Crystal & Space group & System & Functional & Length of lattice vector a [Å] & Lattice constant b [Å] & Lattice parameter c [Å] & Crystal density [g/cm3] & avg. NN distance r$_{NN}$ [Å] & Minimum distance from Sb to its nearest neighbors [Å] \\
\hline
MnZnSb$_2$O$_7$ & No. 5 & -0.8% uniaxial deformation along [010] & DFT (PBE) & 6.394 & 9.590 & 5.388 & 4.808 & 1.959 & 1.916 \\